Computed values

revPBE gives GaInAsSb (#160) (remark: without LO-TO splitting) a highest zone-center phonon frequency of 226 cm⁻¹.

GFN1-xTB (tight binding) predicts that ordered Sn0.25Si0.75 (#115) has a lowest optical phonon at the zone centre (negative if imaginary) of 73.87 cm⁻¹.

LDA gives MgScGaO4 (#74) a mean electron effective mass of 0.34 electron masses.

HSE06 gives Na6PBi (#166) a theoretical band gap of 0.51 eV.

LDA predicts that Fe2CoPt3Ni2 (#25) (sheared by +6.75% between the [001] and [010] axes) has a theoretical band gap of 0.00 eV.

r2SCAN gives NiAs-type TiAs a density of states within about 0.2 eV of the Fermi level of 0.775 states/eV per atom and a mean Fermi velocity of 2.778 10⁵ m/s.

PBEsol gives ordered Cs0.5K0.5 (#221) a volume of 88.5 Å³ per atom.

PBEsol predicts that FeGe2Te2Se (P1) (remark: not the ground state) has a volume of 22.4 Å³ per atom.